Computed values

## CaMg2Ir (Cmcm, #63), +1% (001) biaxial strain
HSE06 results
D(E) averaged from about 0.2 eV below to about 0.2 eV above E_F: 0.333 states/eV per atom

## SrCu (R-3m, #166)
r2SCAN results
D(E) averaged from about 0.2 eV below to about 0.2 eV above E_F: 0.536 states/eV per atom
average electron speed at the Fermi level: 5.197 10⁵ m/s

## FePt4Zn (P4/mmm, #123)
LDA results
D(E) averaged from about 0.2 eV below to about 0.2 eV above E_F: 0.670 states/eV per atom
degree of spin polarisation around E_F: -5.70 %
maximum local spin moment: 2.828 μB

## Mn5Ga (Cmmm, #65), +1% (001) biaxial strain
MS-B86bl results
remark: doubtful
D(E) averaged from about 0.2 eV below to about 0.2 eV above E_F: 0.883 states/eV per atom
degree of spin polarisation around E_F: 12.70 %
maximum local spin moment: 2.941 μB

## ordered In0.5Al0.5P0.75Sb0.25 (R3m, #160), -3% equibiaxial strain in (11-20), other strain components zero
HSE06 results
D(E) averaged from about 0.2 eV below to about 0.2 eV above E_F: 0.034 states/eV per atom

## Ti4InSn (P-6m2, #187)
r2SCAN results
D(E) averaged from about 0.2 eV below to about 0.2 eV above E_F: 0.945 states/eV per atom

## TaMn2B4 (Immm, #71)
PBEsol results
D(E) averaged from about 0.2 eV below to about 0.2 eV above E_F: 0.353 states/eV per atom
degree of spin polarisation around E_F: -18.26 %
maximum local spin moment: 1.908 μB
magnetocrystalline anisotropy K per atom (K > 0 for an easy axis): -0.130 meV per atom
K_MCA (> 0 for an easy axis): -2.422 MJ/m³
orbital magnetic moment μ_L of the most magnetic species: 0.020 μB

## MnAl (Pm-3m, #221), +2.4% (001) biaxial strain
PBEsol results
D(E) averaged from about 0.2 eV below to about 0.2 eV above E_F: 0.936 states/eV per atom
average electron speed at the Fermi level: 2.800 10⁵ m/s
degree of spin polarisation around E_F: -78.59 %
maximum local spin moment: 1.842 μB
strain-induced change in total energy: 1.240 meV per atom
mean in-plane stress σ_∥ (positive = tensile): 2.281 GPa
lab value: unstrained MnAl (τ, P4/mmm): ordered moment = 1.94 μB (for Mn)

## V7Mo (I4/mmm, #139)
PBEsol results
D(E) averaged from about 0.2 eV below to about 0.2 eV above E_F: 1.515 states/eV per atom

## SrIr2P2 (I4/mmm, #139)
SG4 results
D(E) averaged from about 0.2 eV below to about 0.2 eV above E_F: 0.378 states/eV per atom

## rock-salt HgTe (Fm-3m, #225), 4 GPa
WC results
D(E) averaged from about 0.2 eV below to about 0.2 eV above E_F: 0.514 states/eV per atom
average electron speed at the Fermi level: 9.223 10⁵ m/s

## Ca2Ir3As4 (P4mm), +1.5% uniaxial strain along [001], other dimensions held
r2SCAN results
remark: doubtful
D(E) averaged from about 0.2 eV below to about 0.2 eV above E_F: 0.370 states/eV per atom

## Ag9Cu (C2/m)
optB88-vdW results
D(E) averaged from about 0.2 eV below to about 0.2 eV above E_F: 0.245 states/eV per atom

## VNi2Te6 (C2/m, #12), 1.5 GPa
HSE06+D3(BJ) results
D(E) averaged from about 0.2 eV below to about 0.2 eV above E_F: 0.280 states/eV per atom
degree of spin polarisation around E_F: 36.64 %
maximum local spin moment: 2.022 μB

## IrRu7 (Fm-3m, #225)
PBEsol results
D(E) averaged from about 0.2 eV below to about 0.2 eV above E_F: 0.966 states/eV per atom

## VRh3 (Pm-3m, #221), +0.8% (001) biaxial strain
r2SCAN results
remark: doubtful: the average over energy may be far from the value at the Fermi level itself, and can even change the other way
D(E) averaged from about 0.2 eV below to about 0.2 eV above E_F: 0.566 states/eV per atom

## NiAg3O6 (Cmmm), on the lattice of NiCu3O6
MS0 results
D(E) averaged from about 0.2 eV below to about 0.2 eV above E_F: 0.737 states/eV per atom

## VRu3 (Pm-3m, #221)
MS-B86bl results
D(E) averaged from about 0.2 eV below to about 0.2 eV above E_F: 1.133 states/eV per atom
average electron speed at the Fermi level: 4.496 10⁵ m/s

## W2Ta3C5 (R-3m, #166)
r2SCAN results
D(E) averaged from about 0.2 eV below to about 0.2 eV above E_F: 0.377 states/eV per atom

## Ta6FeP2 (P-62m, #189)
HSE12s+SOC results
D(E) averaged from about 0.2 eV below to about 0.2 eV above E_F: 0.562 states/eV per atom

## Ti3FeTe6 (R-3)
v2-sregTM results
D(E) averaged from about 0.2 eV below to about 0.2 eV above E_F: 0.660 states/eV per atom

## ordered TiBr2.5I0.5 (Amm2, #38)
LDA results
D(E) averaged from about 0.2 eV below to about 0.2 eV above E_F: 0.764 states/eV per atom

## CoNi5 (Amm2, #38)
PBEsol results
D(E) averaged from about 0.2 eV below to about 0.2 eV above E_F: 1.539 states/eV per atom
degree of spin polarisation around E_F: -79.41 %
maximum local spin moment: 1.786 μB

## Sr2ZrTaO6 (Fm-3m, #225), under uniaxial strain of -1.5% in the [110] direction
r2SCAN results
D(E) averaged from about 0.2 eV below to about 0.2 eV above E_F: 0.196 states/eV per atom
strain-induced change in total energy: 1.837 meV per atom
uniaxial stress σ (positive in tension): -2.861 GPa

## Hf3VC3N (R3m, #160)
optB86b-vdW results
D(E) averaged from about 0.2 eV below to about 0.2 eV above E_F: 0.217 states/eV per atom

## NiRuF6 (P312, #149), -3% uniaxial deformation along [1-100], cell otherwise fixed
AM05 results
D(E) averaged from about 0.2 eV below to about 0.2 eV above E_F: 0.580 states/eV per atom
degree of spin polarisation around E_F: -98.64 %
maximum local spin moment: 1.643 μB

## NaNi2In2 (C2/m, #12), lattice fixed to that of SrNi2In2
PBEsol results
D(E) averaged from about 0.2 eV below to about 0.2 eV above E_F: 0.596 states/eV per atom
polycrystalline shear modulus in the Voigt-Reuss-Hill approximation: 19.55 GPa
Young's modulus (Voigt–Reuss–Hill average): 50.56 GPa
polycrystalline Poisson's ratio ν (Hill average): 0.293
longitudinal sound velocity v_l (polycrystalline): 3.358 km/s
v_t (polycrystal): 1.817 km/s

## KRhF6 (R-3, #148), +2% (10-10) biaxial strain
PBEsol results
D(E) averaged from about 0.2 eV below to about 0.2 eV above E_F: 0.842 states/eV per atom
degree of spin polarisation around E_F: -99.98 %
maximum local spin moment: 1.164 μB
strain-induced change in total energy: 0.159 meV per atom
mean in-plane stress σ_∥ (positive = tensile): 0.614 GPa

## ordered YTe0.5S0.5 (R-3m, #166)
vdW-DF3-opt1 results
D(E) averaged from about 0.2 eV below to about 0.2 eV above E_F: 0.366 states/eV per atom
average electron speed at the Fermi level: 3.828 10⁵ m/s

## Hf5Bi4 (I4/m, #87)
SCAN results
D(E) averaged from about 0.2 eV below to about 0.2 eV above E_F: 0.969 states/eV per atom

## FeIr3Ga2 (P4/mmm, #123), +2% (110) biaxial strain
PBEsol results
D(E) averaged from about 0.2 eV below to about 0.2 eV above E_F: 0.517 states/eV per atom
degree of spin polarisation around E_F: -48.68 %
maximum local spin moment: 3.041 μB
mean in-plane stress σ_∥ (positive = tensile): 7.075 GPa

## La2CoSiGe (Cm, #8)
PBEsol results
D(E) averaged from about 0.2 eV below to about 0.2 eV above E_F: 0.828 states/eV per atom